{"formula": "Sr3Ge2O7", "sg": "I4/mmm", "xc": "phonons at Γ and the response to a field (r2SCAN+rVV10)", "static dielectric constant used in AMSET": 16.2, "effective energy of the polar optical phonons [meV]": 71}